[r²SCAN+rVV10] H-terminated Ge(100)-(2×1) (one H per dimer atom), etch step F2(g) → F (on a further Ge) + F (on the site's own Ge), with none of the surface's bonds parted, though Ge-Ge is stretched to 3.0 Å (the first reaction of F2 near the Ge-Ge back bond of (*Ge)2GeF2; once the site has reacted with 1 HF), simulation box with 1.28 nm² in-plane area: zero-point energy correction to the reaction energy relative to the separated reactants = 0.02 eV